Computed values

## Zn$_2$Rh$_3$Zr [P-3m1, trigonal], $\mathrm{Zn_{Zr}}^{0}$, 36-atom cell, μ$_i$ = μ$_i$(pure element)
r2SCAN meta-GGA results
formation enthalpy: 1.48 eV

## SbSeCl [P6$_3$mc, hexagonal], two-dimensional (2D) nanosheet, 2 monolayers
r²SCAN+D3(BJ) results
remark: doubtful
ionization energy: 6.84 eV